Simulation summary

crystal  symmetry  case  method  remark  result
h-BN  P6_3/mmc  pair made of a B antisite on the N site and a Si-on-B substitution, at the measured lattice, charge -1, atom: N with 2 B at 1.42 to 1.44 Å and 1 Si at 1.69 Å, 1.7 Å from the defect  HSE06 ΔSCF on r2SCAN geometries  such values missed their lab check  N 1s BE shift vs. pristine crystal -1.19 eV
OH-terminated α-cristobalite SiO2(101) bearing 4.9 single Si–OH groups per square nanometer  -  N atom (in C16H41N4Nb; bonded to H, 2 C and Nb; donating an H bond to O; N-C 1.49 Å, N-Nb 2.38 Å) of reacted Nb(NtBu)(NEt2)3 (turned into C16H41N4Nb (with H2 from the slab, on O)), coverage 0.61 per nm²  PBEsol ΔSCF on r2SCAN+rVV10 geometries  not checked against measurements; other products may be lower  core-level N 1s binding-energy shift (relative to N bonded to 2 C and Nb in gaseous Nb(NtBu)(NEt2)3, a mean over 3 such atoms) 2.71 eV
HfO2(-111) (monoclinic, clean surface)  -  N atom (in C6H18N3Zr; bonded to 2 C and Zr) of the adsorbed product of the step Zr(NMe2)4 → Zr(NMe2)3* + NMe2*, coverage 0.76 per nm²  HSE06 ΔSCF on r2SCAN+rVV10 geometries  not checked against measurements; the product may have lower forms  N 1s BE shift vs. N bonded to 2 C and Zr in TDMAZ vapor 0.19 eV
(OH + H)/Ge(100)-(2×1) (one pair per dimer, all OH on one side of the row)  -  N atom (in C11H24HfN3; bonded to 2 C and Hf; accepting an H bond from O; one of 2 alike) of reacted HfCp(NMe2)3 (turned into C11H24HfN3 (with H from the slab, on O)), coverage 0.78 per nm²  HSE06 ΔSCF on r2SCAN+rVV10 geometries  not checked against measurements; other products may be lower  N 1s CLS referenced to N bonded to 2 C and Hf in free CpHf(NMe2)3, average of 3 like atoms -1.02 eV
Al2O3 (amorphous, 7.2 surface OH per nm²)  -  N atom (bonded to 2 C and Zr) of intact adsorbed ZrCp(NMe2)3, coverage 0.45 per nm²  PBEsol ΔSCF on r2SCAN+rVV10 geometries  not checked against measurements; one small patch, and a learned potential made the glass; the surface is metastable, as it has a lower form; at best metastable, as a reacted form is lower; a bond of the surface opens  shift in N 1s binding energy from N bonded to 2 C and Zr in gas-phase ZrCp(NMe2)3 (mean over 3 atoms) 0.67 eV
gallium nitride (GaN)  -  pair made of a Sc-on-Ga substitution and a native N interstitial, charge -1, atom: N with 1 N at 1.45 Å, 2 Ga at 1.80 to 2.17 Å and 1 Sc at 1.99 Å, part of the defect  r2SCAN ΔSCF  such values missed their lab check  N 1s BE shift vs. pristine crystal -1.03 eV; initial-state contribution to the N 1s core-level shift relative to the perfect crystal -1.31 eV; screening contribution to the N 1s binding-energy shift with respect to the pristine crystal 0.28 eV
aluminum nitride (AlN)  -  pair made of a B-on-Al substitution and a Zr-on-Al substitution, charge +1, atom: N with 1 B at 1.68 Å, 2 Al at 1.94 to 1.95 Å and 1 Zr at 2.07 Å, 1.7 Å from the defect  PBEsol ΔSCF on r2SCAN geometries  such values missed their lab check  N 1s BE shift vs. pristine crystal 0.67 eV
bare (0001)-oriented slab of hexagonal La2O3  -  N atom (bonded to 2 C, and to La of the surface) of intact adsorbed pyridine, coverage 0.83 per nm²  HSE06 ΔSCF on r2SCAN+rVV10 geometries  not checked against measurements; a little less sure, as it converged slowly  nitrogen 1s core-level binding energy shift relative to N with 2 C neighbours in gaseous pyridine -0.22 eV